Computed values

formula, symmetry, case, method, remark, result
Al_Mo substitutional defect at the (114) symmetric [1-10]-tilt grain boundary in C11b MoSi₂, -, "segregation site: most open Mo, boundary area per solute atom = 0.81 nm²", r²SCAN, not checked against measurements, segregation energy relative to a substitutional site in bulk MoSi₂ (negative = favorable segregation) -1.44 eV
"rearranged form of bare β-Si3N4(0001), after adsorbing 5.3 Cl per nm²", -, "reaction HCl(g) → Cl(surface) + 1/2 H2(g), 1.50 nm² cell", r²SCAN+rVV10, "not checked against measurements; a rebuilt layer, which a real surface needn't reach; its edge-sharing tetrahedra may be unusually reactive", average ΔE of reaction over the coverage range from zero to the present coverage -1.47 eV
cubic C, Fd-3m, "O substitutional complexed with an O substitutional, charge -1, spin 1/2, about Cs symmetry, nucleus: O with 2 C at 1.37 Å, part of the defect, 2.61 Å from the atom with the most spin", r²SCAN on HSE06 geometries, -, electric quadrupole interaction constant eQV_zz/h of O-17 -13.4 MHz; Voronoi spin population of the atom 0.025 electrons
2H-phase WSe₂ (P63/mmc) with 4.17% Zr-for-W substitution (dopant concentration 6.7×10²⁰ cm⁻³), -, "layered crystal in bulk form, neutral dopant superlattice, r2SCAN+rVV10 cell parameters of the undoped host, SOC excluded", LAK on r²SCAN+rVV10 geometries, not checked against measurements, ΔE on doping of the lowest split VBM level -0.565 eV; Bloch spectral weight of the lowest level of the split VBM 12 %; doping-induced shift of the second-lowest VBM-derived level 0.141 eV; spectral weight (SW) of the second lowest of the levels split from the top of the valence band 86 %
ferroelectric o-phase (Pca21) Hf₀.₅Zr₀.₅O₂ (001) layer between two grounded Mo (110) contacts, -, "8 cation planes thick, ordered alloy, bcc Mo strained to fit the film, abrupt single-domain model, polarization counted from cubic fluorite, with La in place of all the outermost cations and 1/2 O removed for each outermost cation at its top interface, at the bottom electrode", RPBE on r²SCAN+rVV10 geometries, the same calculation in r2SCAN+rVV10 missed its lab check; includes any change in the interface's bonding, ΔφBn on switching P from pointing toward the electrode to pointing away from it 0.09 eV
Ni_i in amorphous GeO₂, -, "charge state +3, EF at midgap, averaged over the lowest-energy site of each cell", DD-PBE0 on r²SCAN geometries, not checked against measurements; a learned potential made the glass; charge or spin leaves the guest in some cells; this method may prefer other sites, solution energy referenced to the isolated Ni atom -1.39 eV
trimethylsilyldimethylamine adsorbed on unpassivated gold (111), -, "not dissociated, surface concentration 0.86E14 cm-2", vdW-DF2, the same calculation in r2SCAN+rVV10 missed its lab check; the real surface's reconstruction is left out, E_ads (negative for stable adsorption) -0.70 eV
"surface reaction cyclo[C(CH₃)(SiI)CHCHCHCH]* → (MeCp)* + SiI* over Si-terminated HfSi(210), axis setting b < c < a", -, -, harmonic transition-state theory on rev-vdW-DF2, this method missed its lab check on barriers, "log10 of the forward rate constant in s⁻¹ at 200 °C 7.1; log10 of the forward rate constant in s⁻¹ at 300 °C 8.2; log10 of the forward rate constant in s⁻¹ at 400 °C 8.9; log10 of the reverse rate coefficient in s⁻¹ per surface site at 300 °C, for unit coverages of the reacting species 4.6"